Computed values

According to GGA-PBEsol, FeNiAl2 (P4/mmm) has a near-Fermi-level density of states (DOS, window half-width ≈ 0.2 eV) of 0.573 states/eV per atom, a mean Fermi velocity ⟨vF⟩ of 3.114 10⁵ m/s, a GH of 110.2 GPa, a Hill Young's modulus EH of 275.6 GPa, a single-crystal elastic constant C11 of 279.5 GPa and a single-crystal elastic constant C12 of 148.6 GPa. At the r²SCAN level, HfTiN2 (Pmmn) (fixed HfZrN2 cell) shows a near-Fermi-level density of states (DOS, window half-width ≈ 0.2 eV) of 0.390 states/eV per atom. According to HSE03, Cs2AgGeBr5Cl (I4mm) has a near-Fermi-level density of states (DOS, window half-width ≈ 0.2 eV) of 0.137 states/eV per atom. According to HSE, rutile-type palladium difluoride (starting from orthorhombic Pnnm) has a near-Fermi-level density of states (DOS, window half-width ≈ 0.2 eV) of 0.216 states/eV per atom. At the GGA-PBEsol level, CaAg2PbSSe3 (P1) shows a near-Fermi-level density of states (DOS, window half-width ≈ 0.2 eV) of 0.483 states/eV per atom. At the PBEsol+SOC level, ZrTaNbSb (I4/mmm) shows a near-Fermi-level density of states (DOS, window half-width ≈ 0.2 eV) of 0.711 states/eV per atom. At the vdW-DF-C09 level, La2CuSn6 (Amm2) (biaxially strained by +3% in the (001) plane) shows a near-Fermi-level density of states (DOS, window half-width ≈ 0.2 eV) of 0.326 states/eV per atom. At the r2SCAN+SOC level, MnPtCoGe (F-43m) shows a near-Fermi-level density of states (DOS, window half-width ≈ 0.2 eV) of 0.205 states/eV per atom, a maximum site-projected spin moment of 3.871 μB and a maximum absolute local orbital moment of 0.039 μB. According to GGA-PBEsol, Co2InBi2 (P21/m) (remark: doubtful) has a near-Fermi-level density of states (DOS, window half-width ≈ 0.2 eV) of 0.812 states/eV per atom. At the r2SCAN+SOC level, VGe (P213) shows a near-Fermi-level density of states (DOS, window half-width ≈ 0.2 eV) of 0.489 states/eV per atom. According to vdW-DF-cx, Y2Fe2In (Cmmm) (biaxially strained by -0.8% in the (010) plane) has a near-Fermi-level density of states (DOS, window half-width ≈ 0.2 eV) of 0.939 states/eV per atom. According to HSE, MgSc2Ir (P4/mmm) (+1% biaxial (110) strain at constant perpendicular cell length) has a near-Fermi-level density of states (DOS, window half-width ≈ 0.2 eV) of 0.335 states/eV per atom and a mean Fermi velocity ⟨vF⟩ of 6.848 10⁵ m/s.